Simulation summary

RPA@r²SCAN run on ordered Co2Si0.5Ge0.5 [P4/mmm] (remark: doubtful: it includes the strain energy of another functional's geometry) finished: energy of mixing from Co2Si and Co2Ge in the Fm-3m structure = -2.432 meV/atom